Ga4Al2BAs7 [R3m, no. 160] / DFT-HSE06 (remark: doubtful: it includes the strain energy of another functional's geometry) / formation energy: -0.36 eV/atom
Ca3NP [P63/mmc] / WC (remark: doubtful: it includes the strain energy of another functional's geometry) / formation energy: -1.03 eV/atom
SrPb5Te6 [C2/m, no. 12] / DFT-HSE06 / formation energy: -0.71 eV/atom
NbIr2 [I4/mmm, no. 139] / DFT-PBEsol / formation energy: -0.14 eV/atom
Y3InN [Pm-3m, no. 221] / rMS-RPBEl / formation energy: -1.02 eV/atom
WMoIrRh [Pmmm, no. 47] / PET-OMat-S (machine-learned potential) / formation energy: -0.25 eV/atom
diplatinum silicide [Fm-3m, no. 225] / DFT-HSE06 / formation energy: -0.85 eV/atom [measured: Pt2Si (I4/mmm): formation enthalpy = -213 kJ/mol (298 K)]
Cs4Cd2SeS3 [Cm, no. 8] / DFT-r2SCAN / formation energy: -1.22 eV/atom
Nb4CN3 [P2/m] / MACE-MPA-0 (machine-learned potential) / formation energy: -0.92 eV/atom
Ru2Al2Ge [P-3m1, no. 164] / BEEF-vdW / formation energy: -0.35 eV/atom
Cu2HgSnSe2STe [Cm, no. 8] / PET-MAD-S 1.6 (machine-learned potential) / formation energy: -0.31 eV/atom
OsPdAs [F-43m, no. 216] / r2SCAN-L / formation energy: 0.15 eV/atom
MgCd4Hg3Se8 [P3m1, no. 156] / DFT (LDA) (remark: doubtful: it includes the strain energy of another functional's geometry) / formation energy: -0.48 eV/atom
TaWMo2C4 [Pmm2, no. 25] / DFT-r2SCAN / formation energy: -0.25 eV/atom
Sc3CoPd2Ag3Zn3 [Imm2] / PET-OMat-S (machine-learned potential) / formation energy: -0.38 eV/atom
Rb4Pd2SeS3 [Cm] / DFT-r2SCAN / formation energy: -1.07 eV/atom
La2AsSe [P4/mmm, no. 123] / r2SCAN+D3(BJ) / formation energy: -2.12 eV/atom
In5N2AsSb2 [R3m] / DFT-r2SCAN / formation energy: 0.12 eV/atom
BiSbSTeSe [Cm, no. 8] / optB86b-vdW (remark: doubtful: it includes the strain energy of another functional's geometry) / formation energy: -0.31 eV/atom
Ga3AlBP5 [R3m, no. 160] / DFT-HSE06 (remark: doubtful: it includes the strain energy of another functional's geometry) / formation energy: -0.37 eV/atom
WGeO4 [I4_1md, no. 109] / DFT-PBEsol / formation energy: -1.77 eV/atom
LuBrI2 [P2_1/m, no. 11] / DFT-PBEsol / formation energy: -1.66 eV/atom
Ta2V2CN [Pm, no. 6] / BLYP / formation energy: -0.66 eV/atom
Mo2W3C5 [Amm2, no. 38] / MACE-MPA-0 (machine-learned potential) / formation energy: -0.11 eV/atom